DFT results

| compound | case | functional | remark | log10 of the uptake rate on NH-covered TiN over that on SiO2 (150 °C) | log10 of the uptake rate on NH-covered TiN over that on SiO2 (250 °C) |
|---|---|---|---|---|---|
| TiN(111), with a full layer of NH in the places of the next N versus amorphous SiO2 with 4.1 OH per nm² | initial uptake of HfCl4 after the inhibitor (dimethylamino)trimethylsilane (100 Pa; a layer with a one-molecule gap in each cell wherever it stays), precursor partial pressure 10 Pa | transition-state theory on rev-vdW-DF2//r²SCAN+rVV10 (no better than guessing on published processes) | this method missed its lab check on sticking probabilities; first steps on ideal surfaces, not a film's selectivity; one patch of a glass that a learned potential made; the slab has a lower form; this approach missed its lab check on selectivity; uptake on SiO2 may be too high | 3.1 | 3.4 |